Simulation summary

With HSE06, we obtain for an O vacancy near where SiO<sub>2</sub> meets the (1-100) face of 4H-SiC (distance to interface 1 = 2.0 Å, in a-SiO<sub>2</sub>, Si coordination number 2) (remark: one site in one model; one charge is only metastable; a nearby site is lower; a lower state of another sort isn't counted; the carrier is trapped on other atoms nearby; this method missed its lab check; includes rebonding) an offset ΔQ of the potential energy minima in the configuration coordinate diagram, 0/-1 of 4.4 amu^½ Å. With HSE06, we obtain for a niobium substitutional on gallium (Nb<sub>Ga</sub>) in β-Ga<sub>2</sub>O<sub>3</sub> (Ga site surrounded by 6 O atoms averaging 2.00 Å away, m<sub>tot</sub>(q = +2) = 0 μB, m<sub>tot</sub>(q = +1) = 1 μB) a generalized coordinate change ΔQ, charge states +2/+1 of 1.88 amu^½ Å and a largest atom displacement on changing charge state, +2/+1 of 0.12 Å. Calculations on interstitial oxygen near the interface between amorphous HfO<sub>2</sub> and the underlying amorphous InGaZnO<sub>4</sub> (interface 1, depth 3.8 Å (a-HfO<sub>2</sub>), coordinated by 3 Hf at charge +2 and by 1 Ga, 2 Hf, 1 In at charge -2) with HSE06 (remark: one site in one model; the defect moves or rebonds away from this site; not converged with the cell's size; this method missed its lab check; includes rebonding) yield an offset ΔQ of the potential energy minima in the configuration coordinate diagram, +2/0 of 21.5 amu^½ Å. Calculations on an arsenic-site vacancy (V<sub>As</sub>) in cubic BAs in F-43m, no. 216 (M<sub>tot</sub> = 0 μ_B at q = +1, M<sub>tot</sub> = 1 μ_B at q = 0) with HISS (remark: the same atoms are lower as another defect) yield a generalized coordinate change ΔQ, charge states +1/0 of 0.82 amu^½ Å and a largest atom displacement on changing charge state, +1/0 of 0.05 Å. Calculations on a pair made of a boron substitutional on silicon and a phosphorus substitutional on silicon (B<sub>Si</sub>–P<sub>Si</sub>) in alpha-quartz SiO<sub>2</sub> in P3<sub>2</sub>21, no. 154 (total magnetization (μB): 0 for q = 0, 1 for q = -1, metastable minimum for q = 0) with DD-r²SCAN (remark: one charge is never the lowest (negative U)) yield a generalized coordinate change ΔQ, charge states 0/-1 of 4.61 amu^½ Å and a largest atom displacement on changing charge state, 0/-1 of 0.58 Å. Calculations on B on Ga's site next to Li on Ga's site in wurtzite GaN in P63mc (net spin 0 μB at charge 0 and 1 μB at charge -1) with HSE06 (remark: the same atoms are lower as another defect) yield a generalized coordinate change ΔQ, charge states 0/-1 of 4.74 amu^½ Å and a largest atom displacement on changing charge state, 0/-1 of 0.64 Å. Calculations on F on C's site next to interstitial F in 4H-SiC in P63mc (on the quasi-cubic site of C, net spin 0 μB at charge +2 and 1 μB at charge +1) with r²SCAN yield a generalized coordinate change ΔQ, charge states +2/+1 of 0.48 amu^½ Å and a largest atom displacement on changing charge state, +2/+1 of 0.03 Å. With DD-r²SCAN, we obtain for an antimony substitutional on gallium (Sb<sub>Ga</sub>) in zinc-blende GaP (M<sub>tot</sub> = 1 μ_B at q = +1, M<sub>tot</sub> = 0 μ_B at q = 0) a generalized coordinate change ΔQ, charge states +1/0 of 4.18 amu^½ Å and a largest atom displacement on changing charge state, +1/0 of 0.27 Å. With HISS, we obtain for a pair made of a lanthanum substitutional on aluminum and an oxygen-site vacancy (La<sub>Al</sub>–V<sub>O</sub>) in α-Al<sub>2</sub>O<sub>3</sub> (M<sub>tot</sub> = 1 μ_B at q = +1, M<sub>tot</sub> = 0 μ_B at q = 0) a generalized coordinate change ΔQ, charge states +1/0 of 2.00 amu^½ Å and a largest atom displacement on changing charge state, +1/0 of 0.18 Å. Calculations on Hf_Si near the interface of amorphous SiO<sub>2</sub> capped with orthorhombic Hf<sub>0.5</sub>Zr<sub>0.5</sub>O<sub>2</sub>(100) (distance to interface 2 = 2.1 Å, in a-SiO<sub>2</sub>, O coordination number 4) with HSE06 (remark: one site in one model; includes a wider rearrangement of the stack; involves a charge at which the stack's own anions bond to each other; not converged with the cell's size; its depth differs with its charge; this method missed its lab check; includes rebonding) yield an offset ΔQ of the potential energy minima in the configuration coordinate diagram, +2/0 of 33.8 amu^½ Å. Calculations on an O interstitial near where Al<sub>2</sub>SiO<sub>5</sub> meets the (0001) face of GaN (4.6 Å from interface 2 into the amorphous Al<sub>2</sub>SiO<sub>5</sub>, N-polar (000-1) GaN/Al<sub>2</sub>SiO<sub>5</sub>, 2 Al + 1 O neighbours in charge state 0, 2 Al in charge state -2) with HSE06 (remark: one site in one model; includes a wider rearrangement of the stack; the defect moves or rebonds away from this site; its depth differs with its charge; this method missed its lab check; includes rebonding) yield an offset ΔQ of the potential energy minima in the configuration coordinate diagram, 0/-2 of 21.6 amu^½ Å. Calculations on an arsenic substitutional on zirconium (As<sub>Zr</sub>) in m-ZrO<sub>2</sub> (M<sub>tot</sub> = 1 μ_B at q = -2, M<sub>tot</sub> = 0 μ_B at q = -3) with HSE06 (remark: one charge is never the lowest (negative U); the same atoms are lower as another defect) yield a generalized coordinate change ΔQ, charge states -2/-3 of 3.19 amu^½ Å and a largest atom displacement on changing charge state, -2/-3 of 0.24 Å. With HSE06, we obtain for interstitial Zn near the interface of amorphous SiO<sub>2</sub> on amorphous InGaZnO<sub>4</sub> (model 2) (0.7 Å inside a-SiO<sub>2</sub> from interface 1, O coordination number 4 (q = +2) and 4 (q = 0)) (remark: one site in one model; one charge is only metastable; includes a wider rearrangement of the stack; this method missed its lab check; includes rebonding) an offset ΔQ of the potential energy minima in the configuration coordinate diagram, +2/0 of 22.4 amu^½ Å. Calculations on a chlorine substitutional on sulfur (Cl<sub>S</sub>) in 2H-WS<sub>2</sub> (M<sub>tot</sub> = 0 μ_B at q = +1, M<sub>tot</sub> = 1 μ_B at q = 0) with HSE06 yield a generalized coordinate change ΔQ, charge states +1/0 of 2.52 amu^½ Å and a largest atom displacement on changing charge state, +1/0 of 0.24 Å. Calculations on a pair made of a gallium substitutional on indium and an indium-site vacancy (Ga<sub>In</sub>–V<sub>In</sub>) in bixbyite In<sub>2</sub>O<sub>3</sub> in Ia-3, no. 206 (In sites: CN = 6 to O, d<sub>avg</sub> = 2.19 Å, and CN = 6 to O, d<sub>avg</sub> = 2.19 Å, M = 0 μB (q = -1), 1 μB (q = -2), metastable at q = -1) with HISS (remark: one charge is never the lowest (negative U)) yield a generalized coordinate change ΔQ, charge states -1/-2 of 6.29 amu^½ Å and a largest atom displacement on changing charge state, -1/-2 of 0.99 Å. With HSE06, we obtain for a carbon substitutional on oxygen (C<sub>O</sub>) in hexagonal La<sub>2</sub>O<sub>3</sub> (total magnetization (μB): 1 for q = +3, 2 for q = +2, metastable minimum for q = +2) (remark: one charge is never the lowest (negative U)) a generalized coordinate change ΔQ, charge states +3/+2 of 4.70 amu^½ Å and a largest atom displacement on changing charge state, +3/+2 of 0.32 Å.